[PET-MAD (a learned potential)] O* on the Rh(111)-supported Ag monolayer with +0.7% applied strain: O chemisorption energy at 1/4 ML = -1.05 eV, E_ads(O) from 1/4 to 1/2 ML = 0.328 eV, differential adsorption energy of oxygen on going from 1/2 to 1 monolayer = 1.49 eV, O–surface stretching frequency at 1/4 ML = 435 1/cm
[LDA (CP2K, unrelaxed, basis: double-ζ polarised, transmission mesh ang: 100)] Mo Σ3(112) GB + O (interstitial, site 2): specific grain boundary resistance = 1.137 fΩ m²